First-principles data

Calculations on monoclinic V2NiSi2 in C2/m with PBEsol yield an atomic volume of 12.4 Å³/atom.

Calculations on a (11-20)-oriented surface of hexagonal TaW2MoP4 in P-6m2 (8.1 Å film) with HISS yield a theoretical energy band gap of 0.00 eV.